First-principles data

## Mg8Au3Bi2 in Cmmm, #65
r2SCAN results
Bader volume averaged over Mg sites: 7.5 Å3
Bader volume averaged over Au sites: 41.8 Å3
Bader volume averaged over Bi sites: 56.6 Å3